- rock-salt SrSe [Fm-3m, #225]: DFT (PBEsol) bulk modulus 45 GPa; vs expt.: bulk modulus 46.7 GPa (298 K, isothermal)
- ordered GaTe$_{0.5}$Se$_{0.5}$ [P-6m2, #187]: PET-OMat-S+D3(BJ) (machine-learned potential) bulk modulus 30 GPa
- FeCo$_{2}$Cu [P4/mmm, #123]: PET-OMat-S (machine-learned potential) bulk modulus 174 GPa
- 1T-HfSe$_{2}$ [P-3m1, #164]: PBE+D3(BJ) bulk modulus 37 GPa
- antifluorite K$_{2}$Te: DFT-LDA bulk modulus 17 GPa
- alpha-Sc: DFT (PBEsol) bulk modulus 57 GPa; vs expt.: bulk modulus 56.7 GPa (α, hcp, 300 K)
- MgIn$_{2}$SbP [P6$_{3}$mc, #186]: DFT (PBE) bulk modulus 43 GPa
- YGaN$_{2}$ [P4/mmm, #123]: DFT (PBE) bulk modulus 153 GPa